According to r2SCAN, B trapped at a vacancy of Al in AuAl2 [Fm-3m] (B next to 7 Al and 1 Au, one Au atom moved from its own site to a site of Al) has a ħω_min of the three B normal modes (frozen host) of 39 meV, a second-lowest of the three local vibrational mode energies of B (host atoms fixed) of 39 meV and an energy of the highest of the three local vibrational modes of B in a frozen host lattice of 55 meV.